tetragonal TiOF (P41212, tetragonal) by WC -> near-Fermi-level density of states (DOS, window half-width ≈ 0.4 eV) 0.581 states/eV per atom, degree of spin polarisation around E_F 78.46 %, largest local magnetic moment (spin contribution) 0.940 μB
orthorhombic Ni3Pt2Co3Fe8 (Amm2, orthorhombic), biaxially strained by +0.8% in the (100) plane by r2SCAN -> near-Fermi-level density of states (DOS, window half-width ≈ 0.4 eV) 0.749 states/eV per atom, degree of spin polarisation around E_F -63.41 %, largest local magnetic moment (spin contribution) 3.023 μB
triclinic C4N5Te3 (P-1, triclinic) by rVV10 -> near-Fermi-level density of states (DOS, window half-width ≈ 0.4 eV) 0.205 states/eV per atom
monoclinic Pd6Co2FeMn (P21/m, monoclinic), in the MnFeCo2Ni6 lattice by HSE06 -> near-Fermi-level density of states (DOS, window half-width ≈ 0.4 eV) 0.284 states/eV per atom, degree of spin polarisation around E_F -43.80 %, largest local magnetic moment (spin contribution) 3.921 μB
tetragonal PbGa2Ir4Sr4Ge (I4mm, tetragonal) by LDA -> near-Fermi-level density of states (DOS, window half-width ≈ 0.4 eV) 0.511 states/eV per atom
TaRu6Al5 (Cmmm) by r2SCAN -> near-Fermi-level density of states (DOS, window half-width ≈ 0.4 eV) 0.611 states/eV per atom
monoclinic ordered Hf0.5Ti0.5NbO4 (P2/m, monoclinic) by PBEsol -> near-Fermi-level density of states (DOS, window half-width ≈ 0.4 eV) 0.444 states/eV per atom, degree of spin polarisation around E_F 29.02 %, largest local magnetic moment (spin contribution) 0.522 μB
rhombohedral Ni3Pt4 (R3, rhombohedral), spin-unpolarized by HSE12s -> near-Fermi-level density of states (DOS, window half-width ≈ 0.4 eV) 0.622 states/eV per atom, relative energy E_rel (FM-initialized state taken as zero) 1487 meV per Ni atom